Computed values

CoGeNi$_3$Si in P3m1 (under 6 GPa pressure) was studied in WC, where its mean density of states in a window of roughly ±0.2 eV centred on E$_F$ equals 0.557 states/eV per atom.
S$_2$Se$_2$Sn$_2$Te$_2$Ti in C2/m was studied in rev-vdW-DF2, where its mean density of states in a window of roughly ±0.2 eV centred on E$_F$ equals 0.334 states/eV per atom.
Within OFR2, Co$_5$Ir in P4/mmm (-0.5% isotropic strain within the (001) plane) is found to have a mean density of states in a window of roughly ±0.2 eV centred on E$_F$ of 1.231 states/eV per atom, a spin polarization around the Fermi energy of -44.29 % and a largest atomic spin magnetic moment of 1.742 μ_B.
Within DFT-PBEsol, TiPtGe in P4/nmm (+0.75% biaxial strain in the (001) plane) is found to have a mean density of states in a window of roughly ±0.2 eV centred on E$_F$ of 0.321 states/eV per atom, a strain energy of 1.324 meV per atom and an avg. in-plane stress (+ = tension) of 1.624 GPa.
HfSe$_6$Ti$_2$ in C2/m (-0.8% isotropic strain within the (001) plane) was studied in v2-sregTM, where its mean density of states in a window of roughly ±0.2 eV centred on E$_F$ equals 0.100 states/eV per atom.
GaNi$_7$ in I4/mmm (constrained to the Fe$_7$Ga lattice) was studied in BLYP, where its mean density of states in a window of roughly ±0.2 eV centred on E$_F$ equals 1.333 states/eV per atom, its spin polarization around the Fermi energy equals -43.94 % and its largest atomic spin magnetic moment equals 0.477 μ_B.
Within DFT (r2SCAN), Pd$_2$Si in P$\bar{6}$2m (-1% isotropic strain within the (10$\bar{1}$0) plane) is found to have a mean density of states in a window of roughly ±0.2 eV centred on E$_F$ of 0.197 states/eV per atom, a strain energy of 1.409 meV per atom and an avg. in-plane stress (+ = tension) of -1.739 GPa.
Within DFT (r2SCAN), CuSe$_2$Sr in Cmcm is found to have a mean density of states in a window of roughly ±0.2 eV centred on E$_F$ of 0.143 states/eV per atom.
Within DFT (r2SCAN), AuCu$_4$Rh in Pmmm (+1.5% isotropic strain within the (001) plane) is found to have a mean density of states in a window of roughly ±0.2 eV centred on E$_F$ of 0.690 states/eV per atom, a strain energy of 2.841 meV per atom and an avg. in-plane stress (+ = tension) of 2.300 GPa.
Within DFT (LDA), AlFe$_2$Ti in P4/mmm (-2.25% isotropic strain within the (100) plane) is found to have a mean density of states in a window of roughly ±0.2 eV centred on E$_F$ of 1.160 states/eV per atom, a mean Fermi speed of 2.102 10⁵ m/s, a largest atomic spin magnetic moment of 0.000 μ_B, a strain energy of 15.64 meV per atom and an avg. in-plane stress (+ = tension) of -9.752 GPa.
CuLaPdZn in R3m was studied in r²SCAN+rVV10, where its mean density of states in a window of roughly ±0.2 eV centred on E$_F$ equals 0.572 states/eV per atom and its mean Fermi speed equals 5.189 10⁵ m/s.
Within optPBE-vdW, BiScTa in I4/mmm is found to have a mean density of states in a window of roughly ±0.2 eV centred on E$_F$ of 0.714 states/eV per atom.